- the gas-phase dissociative ionization e⁻ + VCl3(SH) → VCl2(SH) + Cl⁺ + 2 e⁻: r2SCAN-D4//ωB97X-D3(BJ) (remark: not checked against measurements) minimum energy thermochemically required for the reaction at 0 K 16.61 eV
- electron-impact fragmentation of CF2Cl gas into the cation CFCl⁺ and the atomic anion F⁻: r2SCAN-D4//ωB97X-D3(BJ) (remark: not checked against measurements) minimum energy thermochemically required for the reaction at 0 K 10.79 eV
- gas-phase dissociative ionization e⁻ + SiHMe(OEt) → SiMe(OEt)⁺ + H + 2 e⁻: ωB97M-V//ωB97X-D3(BJ) (remark: not checked against measurements) minimum energy thermochemically required for the reaction at 0 K 9.96 eV
- the gas-phase dissociative ionization e⁻ + RhMeF → RhMe + F⁺ + 2 e⁻: CCSD(T)//ωB97X-D3(BJ) (remark: not checked against measurements; a ground state's spin is unsure) minimum energy thermochemically required for the reaction at 0 K 21.17 eV